Calculated properties

formula	case	theory	remark	mean size of the quadrupole coupling C_Q of ⁶⁷Zn (over all) [MHz]	mean size of the quadrupole coupling C_Q of ⁶⁷Zn (over the 10 bonded to 4 O) [MHz]
amorphous GaZnO_x (Ga/Zn = 5/1)	12 Zn atoms, defect-free, quenched sample 5	r2SCAN meta-GGA	such values missed their lab check; a learned potential made the glass	17.8	18.0